Simulation summary

aqueous conversion of [In(C6H4N3)(H2O)6]²⁺ (pentagonal bipyramidal, singlet, ligand bound by 1 ring N) to [In(C6H5N3)(OH)(H2O)4]²⁺ (octahedral, singlet, ligand bound by 1 ring N, protonated at ring N), balanced by liquid water; ligand, in any protonation state: benzotriazole by r2SCAN-D4/SMD//B3LYP-D4 with no outer waters (remark: not checked against measurements) -> standard Gibbs energy change at 25 °C -20.7 kJ/mol